## amorphous Ta2O5 with 4.7 OH per nm², reaction O-Ti(OiPr)3* + H2O → O-Ti(OH)(OiPr)2* + iPrOH (co-reactant's ligand exchange; following O-H* + Ti(OiPr)4 → O-Ti(OiPr)3* + iPrOH; the grafted Ti is bonded to two O and one OH of the surface), 1.27 nm² cell
r²SCAN+rVV10 results
remark: one patch of a glass that a learned potential made
lower bound on the imaginary frequency of the transition state: 374 1/cm

## Si0.5Ge0.5(100)-(2×1), with one H on each dimer atom, etch step (*Si)SiH3 → *SiH + SiH2(g) (SiH2 leaving; once the site has reacted with 2 H2), at the Si that starts bonded to H at 1.48, H at 1.48, H at 1.49 and Si at 2.35 Å, whose 1.48 Å bond breaks, whose 2.35 Å bond breaks, 1.22 nm² cell
r²SCAN+rVV10 results
remark: one random arrangement of the alloy; the saddle covers only part of the step; so low a frequency is only rough
lower bound on the imaginary frequency of the transition state: 163 1/cm

## Si(110) surface with each topmost Si atom bonded to one H atom, etch step (*Si)(*SiH)Si(OH)2 + HF(g) → (*SiH)SiF(OH)2 + *SiH (HF breaking the Si-Si back bond; once the site has reacted with 1 H2O), 1.25 nm² surface cell
r²SCAN+rVV10 results
remark: so low a frequency is only rough
lower bound on the imaginary frequency of the transition state: 140 1/cm

## hydroxylated anatase TiO₂(001), OH_t density = 4.7 nm⁻² (t = terminal), reaction O-Ti(OtBu)3* + H2O → O-Ti(OH)(OtBu)2* + tBuOH (co-reactant's ligand exchange; following O-H* + Ti(OtBu)4 → O-Ti(OtBu)3* + tBuOH; the grafted Ti is bonded to one O and one OH of the surface), 1.28 nm² surface cell
r²SCAN+rVV10 results
lower bound on the imaginary frequency of the transition state: 186 1/cm

## adsorbate-free In₀.₅Ga₀.₅As(110), etch step *Ga + *AsH2 + HBr(g) → *Ga-Br + AsH3(g) (HBr turning AsH2 into AsH3, with its Br going to Ga; once the site has reacted with 2 HBr), 1.46 nm² surface cell
r²SCAN+rVV10 results
remark: the alloy is an ordered stand-in; so low a frequency is only rough
lower bound on the imaginary frequency of the transition state: 196 1/cm

## Ge(111) surface with each topmost Ge atom bonded to one Br atom, etch step Br2(g) → Br (on a further Br) + Br (on the site's neighbour Br and a further Br), with none of the surface's bonds parted (the first reaction of Br2 near the Ge-Ge back bond of (*Ge)3GeBr), 1.25 nm² surface cell
r²SCAN+rVV10 results
remark: so low a frequency is only rough
lower bound on the imaginary frequency of the transition state: 148 1/cm

## α-cristobalite SiO2(101) with 4.9 single silanols per nm², reaction O-InEt2* + NH3 → O-InEt(NH2)* + C2H6 (co-reactant's ligand exchange; following O-H* + InEt3 → O-InEt2* + C2H6; the grafted In is bonded to one O and one OH of the surface), 1.63 nm² cell
r²SCAN+rVV10 results
lower bound on the imaginary frequency of the transition state: 1186 1/cm